Q: What does DFT-HSE06 give for monoclinic IrAgRbF6 (C2, No. 5)?
A: The largest unsigned sphere-projected magnetic moment among iridium sites is 0.54 μ_B.

Q: What does DFT-HSE06 give for Ba2ZnF7 (C2/c)?
A: The largest unsigned sphere-projected magnetic moment among zinc sites is 0.20 μ_B and the largest unsigned sphere-projected magnetic moment among fluorine sites is 0.15 μ_B.